DFT results

r2SCAN predicts that the zirconium gallium nitride Zr3GaN (Cmcm) has a D(EF) of 0.52 per eV per atom.